crystal  case  method  remark  Mo 3d5/2 binding energy (referenced to the Fermi level, calibrated to one measured line) [eV]  Mo 3d5/2 BE shift from the substrate signal [eV]
bare Mo(110)  surface Mo atom (bonded to 10 Mo, and to 2 C of the adsorbate; level with the adsorbate-free surface's top heavy atom) beside intact adsorbed (2,4-dimethylpentadienyl)(ethylcyclopentadienyl)ruthenium, coverage 0.89 per nm²  PBEsol ΔSCF on r²SCAN+rVV10 geometries  its lab check passed, but had no case like this; partly dissociated, with a bond stretched by over 18%  227.61  -0.29